Computed values

Task: estimate the r2SCAN on r2SCAN+rVV10 geometries result for a surface O atom (bonded to 2 Hf, and to C of the adsorbate; 0.9 Å below the adsorbate-free surface's top heavy atom) beside intact adsorbed CF2 on HfO2(-111) (monoclinic, hydroxylated, 2.3 terminal OH nm⁻² + 2.3 bridging OH nm⁻²) (surface coverage 0.76 nm⁻²) (remark: at best metastable, as a reacted form is lower; a bond of the surface opens).
Answer: Bader charge of O (ground state) -1.29 e and Bader charge of O (with the core hole, counting its charge) -0.77 e

Task: estimate the r2SCAN on r2SCAN+rVV10 geometries result for an O atom (in CHO2; bonded to C, and to La of the surface; accepting an H bond from O) of reacted HCOOH (split into CHO2 (on La) and H (on O)) on bare h-La2O3(0001) (surface coverage 0.83 nm⁻²) (remark: other products may be lower; a little less sure, as it converged slowly).
Answer: Bader charge of O (with the core hole, counting its charge) -0.72 e and adsorbate's gain of Bader electrons with the core hole (which overstates the charge transfer) 0.16